- Q³ α-cristobalite SiO2(101) surface (4.9 SiOH nm⁻²), band of the antisymmetric Si-O stretch of O bonded to two Si (one mode per cell) at the reacting site before the step O-SiMe3* + GaMe3 → O-GaMe2* + SiMe4 (earlier: SiMe3(NMe2) binds at O-H and loses NMe2 as HNMe2), 1.6 nm² surface cell: DFT (PBEsol) (remark: not checked against measurements) infrared intensity per cell for polarization perpendicular to the surface 310 km/mol
- Cu growth on Cu(111) by thermal ALD from Cu(P(CH3)3)(acetylacetonate) and then H2, doses: 10 Pa for 2 s then 100 Pa for 10 s, with 5 s purges, acac: acetylacetonate: a mean-field microkinetic model on RPBE//rev-vdW-DF2 (worse than guessing on published processes) (remark: this model missed its lab check; the model has no sink for the precursor's carbon, so any that stays limits growth; no growth of Cu; that may be false, as this functional puts deposition too far uphill) net Cu loading per cycle at T = 100 °C 0.00 atoms/nm², net Cu loading per cycle at T = 200 °C 0.00 atoms/nm², net Cu loading per cycle at T = 300 °C 0.00 atoms/nm², net Cu loading per cycle at T = 400 °C 0.00 atoms/nm²
- t-phase ZrO2 (space group P42/nmc) with 6.25 cation% Ca and 12.5 cation% Nb, relaxed lattice parameters and positions (zero stress), one Zr26Nb4Ca2O64 SQS, no configurational averaging: r2SCAN+rVV10 (remark: this method missed its lab check) energy difference from the polar Pca2_1 phase, E − E(Pca2_1) 15.0 meV per formula unit
- InP, defect pair of N on the P site and O on the P site, charge 0, spin 1/2, about Cs symmetry, nucleus: In with 1 N at 2.25 Å and 2 P at 2.63 Å, with the most spin: r2SCAN on HSE06 geometries (remark: the isotropic part lacks core polarization; in a test radical the isotropic part was over 25% off the all-electron value) Fermi contact hyperfine parameter a of ¹¹⁵In 3353 MHz, ¹¹⁵In anisotropic HF coupling A_aniso (A∥ = A_iso + 2A_aniso) 82.3 MHz
- a-InGaZnO (In:Ga:Zn = 5:1:6), In atom (with a share of the trapped electrons; neighbours O at 2.11, 2.12 and 2.23 Å; H at 1.80 Å; nearest metal In at 2.99 Å; 1.53 Å from the defect) at an O vacancy holding one H (charge -1; as H on metal; the missing O was bonded to 4 In; nearest metals In at 1.5 Å, In at 2.1 Å, In at 2.2 Å, In at 2.5 Å and Zn at 3.7 Å): LAK ΔSCF on r2SCAN geometries (remark: not checked against measurements; a learned potential made the glass; it may ionize in a larger cell; metals trap two of the electrons, and in HSE06 such forms are almost never as stable as charge +1; without the cell's charged background, about 0.2 eV higher per unit of positive charge) indium 3d core-level binding energy minus its mean value in the film without defects -0.64 eV
- AsGa, defect pair of Be on the Ga site and a Ga antisite on the As site, charge -1, C3v symmetry, local vibrational mode: the highest of 2, 2-fold degenerate: PBEsol at r2SCAN's lattice harmonic vibrational frequency (64-site supercell, single k-point) 539 cm⁻¹
- N_int inside the layer in free-standing InSe monolayer: dielectric-dependent range-separated hybrid r2SCAN ground-state charge for electron chemical potential at midgap 0.00 e, most positive thermodynamically stable charge 1 e, most negative thermodynamically stable charge -1 e
- adsorbed Ni(CO)4 on the Ni-terminated δ-phase Ni2Si(100) slab (lattice parameters b < a < c) with a preadsorbed CO coverage of 3.8 nm⁻², supercell area of 1.05 nm²: rev-vdW-DF2 (remark: the layer rearranges into a higher form than its reference, and a lower one may exist; it may split as it lands) net atoms-in-molecules (AIM) charge of the adsorbate -0.33 e, adsorption-induced work function change 0.13 eV, wavenumber of the stiffest harmonic adsorbate mode 2059 cm⁻¹
- C2SiTi3 [P6_3/mmc]: DFT (r2SCAN) bulk modulus B (uniform strain, no internal relaxation) 207 GPa
- a-InGaZnO (In:Ga:Zn = 3:2:1), O atom (bonded to 3 In and 1 Ga; 3.14 Å from the defect) at interstitial H (charge +1; as a hydroxyl; nearest metals Zn at 2.3 Å, In at 2.4 Å, In at 2.6 Å, In at 2.7 Å and In at 3.5 Å): LAK on r2SCAN geometries (remark: such values missed their lab check; a learned potential made the glass) oxygen-17 quadrupolar coupling C_Q -2.79 MHz
- monoclinic HfO2, defect pair of Sr on the Hf site and the O vacancy, O site type: 3 × Hf at mean 2.08 Å, spin polarization 0 μB at q = 0 and 1 μB at q = -1: HSE06 + one-dimensional multiphonon theory (remark: such values missed their lab check badly, and real capture can be far faster) direct NMP electron capture cross section, 300 K, charge state 0 1.3e-14 cm², direct NMP electron capture cross section, 150 K, charge state 0 2.1e-14 cm², direct NMP electron capture cross section, 450 K, charge state 0 8.9e-15 cm², electron capture coefficient Cn at 300 K by direct multiphonon capture, initial charge state 0 1.2e-07 cm³/s, Ea of the electron capture cross section around 300 K, defect initially in charge state 0 -0.02 eV
- bare Mo(110), band of the symmetric N-H stretch of NH2 bonded to two Mo (2 modes per cell) at the reacting site after the step N2H4 → NH2* + NH2* (N2H4 dissociates at its N-N bond), 1.1 nm² cell: DFT (PBEsol) (remark: such values missed their lab check in r2SCAN+rVV10; the product may have lower forms) harmonic vibrational frequency (intensity-weighted average) 3307 cm⁻¹